Computed values

1. Nb5O2 in I4/mmm: rVV10 crystallographic density Dx 8.117 g cm⁻³, ⟨dNN⟩ 2.383 Å, unit-cell parameter a 3.202 Å, unit-cell edge length c 19.81 Å, mean bond length between the O site and its 5 nearest neighbours 2.309 Å
2. Cs2AuH5 in I4mm, -2% biaxial strain in the (001) plane: TASK conduction-band effective mass 0.89 m0
3. ludlockite PbFe4As10O22: HISS (remark: not the ground state) net magnetic moment μ 0.5 Bohr magnetons per atom
4. Sc2MnCdC in P4/mmm: PET-OMat-S (machine-learned potential) (remark: not the ground state) elastic stiffness c44 68.55 GPa, VRH Poisson's ratio 0.222, isotropic aggregate VP 5.978 km/s, polycrystalline transverse sound velocity 3.574 km/s, Debye characteristic temperature from elastic data 466.2 K
5. SrV10O15 in Cmce, +3% uniaxial strain along [010]: PBEsol (remark: without LO-TO splitting) highest Γ-point phonon frequency 709 1/cm
6. Sc4Pt3In in R-3m: r2SCAN crystallographic density Dx 9.726 g cm⁻³, ⟨dNN⟩ 2.807 Å, unit-cell parameter a 4.729 Å, unit-cell edge length c 23.27 Å, average first-shell bond length around the Pt site 3.043 Å
7. Cd2SnHg3Te6 in Cm, at 2 GPa: PET-OMAD-S (machine-learned potential) V/N 27 Å³ per atom
8. α-Bi2SeO5 in Aem2, +3.6% shear strain between [001] and [100]: r²SCAN+D3(BJ) (remark: doubtful) conduction-band effective mass 0.69 m0
9. AgAlTe2 in Fdd2: LAK computed bandgap 1.9 eV; vs experiment: AgAlTe2 (I-42d): band gap = 2.27 eV
10. Ga6AlPSb6 in Imm2, -2% biaxial strain in the (001) plane: r²SCAN+rVV10 V/N 27 Å³ per atom
11. Ni6Ga2Zn in C2/m: PET-OMat-S (machine-learned potential) ΔEf -0.2 eV per atom
12. Zn2Mg3S4Se in R3m: WC (remark: doubtful: it includes the strain energy of another functional's geometry) ΔEf -1.1 eV per atom